Calculations on the ZrCpCl3 + AlI2 → ZrCpCl2 + AlClI2 reaction on Al-terminated ZrAl3(110) in the D0_23 structure, all species adsorbed with rev-vdW-DF2 yield a zirconium-chlorine distance in the activated complex (bond being broken) of 2.87 angstrom, a transition-state Cl–Al distance for the bond being formed of 2.65 angstrom, an absolute value of the transition-state imaginary frequency, frozen slab of 12 cm⁻¹, a net Bader charge on the adsorbate in the activated complex of -1.67 e and a zero-point vibrational energy correction to the forward reaction barrier of -0.01 eV.